First-principles data

Within rVV10, SnZrNbSe6 (No. 146) is found to have a second-order elastic constant C33 of 37.15 GPa, a second-order elastic constant C44 of 10.25 GPa and a Poisson's ratio (Hill) of 0.268.
Al2Ni2CoMo (No. 139) was studied in EAM (force field), where its transverse elastic wave velocity in the polycrystal equals 2.289 km s⁻¹ and its Debye temperature from elastic wave velocities equals 319.3 K.